Calculated properties

| compound | space group | theory | volume [Å³/atom] |
|---|---|---|---|
| BeZnGe2N4 | I-4 | PBEsol | 10.2 |